Calculated properties

Within SOGGA, Pb3SnS2Se2 (space group Pmm2) (+1% [100] uniaxial strain) is found to have a volume of 26.2 Å³ per atom.

Al4InP2Sb3 (space group Imm2) (+0.75% [001] uniaxial strain) was studied in MACE-MPA-0 (machine-learned potential), where its volume equals 26.8 Å³ per atom.

Within SevenNet-0 (machine-learned potential), ScTaO4 (space group Cmmm) (-2% uniaxial strain along [010]) is found to have a volume of 12.1 Å³ per atom.

Ti3InO (space group Cmcm) was studied in DFT (PBEsol), where its volume equals 14.6 Å³ per atom.

Cd3ZnS4 (space group R-3m) was studied in DFT (r2SCAN), where its volume equals 19.3 Å³ per atom.

Within DFT (r2SCAN), SrNiHgGa2 (space group P4/mmm) is found to have a volume of 21.7 Å³ per atom.

Within DFT (PBEsol), In3Al2P4As (space group R3m) is found to have a volume of 23.8 Å³ per atom.

Within hybrid DFT (HSE06), Cd2Hg2S3Se (space group Pm) ((010) biaxial strain, ε = -0.75%) is found to have a volume of 26.4 Å³ per atom.

Within WC, Rh2Co3 (space group I4/mmm) is found to have a volume of 11.9 Å³ per atom.

D03 Cu3Al (+1% [111] uniaxial strain) was studied in CHGNet 0.3.0 (machine-learned potential), where its volume equals 12.4 Å³ per atom.

Mo15Sn2Se19 (space group R-3c) ((0001) biaxial strain, ε = -1%) was studied in DFT (PBEsol), where its volume equals 21.1 Å³ per atom.

Pb2MgCdSn2Se6 (space group C2) was studied in PET-OMat-S (machine-learned potential), where its volume equals 26.9 Å³ per atom.

Within DFT (r2SCAN), BeCdSiO4 (space group I-4) is found to have a volume of 11.3 Å³ per atom.

Within DFT (PBEsol), Cu2HgGeTe4 (space group Fmm2) is found to have a volume of 28.0 Å³ per atom.

PtPd3Ni2Si3 (space group Amm2) ((001) biaxial strain, ε = -0.75%) was studied in PET-OMat-S (machine-learned potential), where its volume equals 13.4 Å³ per atom.

K2TiN2 (space group P-3m1) ((0001) biaxial strain, ε = +1.2%) was studied in hybrid DFT (HSE06), where its volume equals 18.9 Å³ per atom.

Within DFT (r2SCAN), Fe2PdPtTe8 (space group C2/m) (+2% biaxial strain in the (001) plane) (remark: doubtful: the cells may be in different spin or electronic states, so their differences needn't come from the stated change) is found to have a volume of 26.1 Å³ per atom.

Within MACE-MPA-0 (machine-learned potential), MoCrPt6 (space group P4/mmm) ((100) biaxial strain, ε = +3%) is found to have a volume of 15.8 Å³ per atom.

In3B3N4P2 (space group Amm2) was studied in rev-vdW-DF2, where its volume equals 15.6 Å³ per atom.

Within DFT (r2SCAN), Sn3Pb3Se5Te (space group P3m1) is found to have a volume of 29.2 Å³ per atom.

C4H4Cl2 (space group P-1) (under 4.5 GPa) was studied in PET-OMAD-S+D3(BJ) (machine-learned potential), where its volume equals 10.0 Å³ per atom.

Within DFT (PBEsol), Pt4NiCd (space group P4/mmm) is found to have a volume of 14.8 Å³ per atom.

Within DFT (r2SCAN), U2O2Te (space group I4/mmm) is found to have a volume of 20.2 Å³ per atom.

NaAg2ScCl6 (space group R3) was studied in MACE-MPA-0 (machine-learned potential), where its volume equals 25.0 Å³ per atom.